DFT results

Si–Ge bond cleavage in SiH<sub>2</sub>F-GeH<sub>3</sub> (a cluster model of SiGe) by HF<sub>2</sub>⁻ in aqueous solution, 3 further explicit waters, etchant at 1 mol/L, associative path; ωB97M-V/C-PCM//B3LYP-D4 (remark: this method missed its lab check; no saddle was found, so a constrained structure stands in for it); Gibbs energy of the first transition state relative to the separated reactants (Si-F forms, 25 °C) 32.3 kJ/mol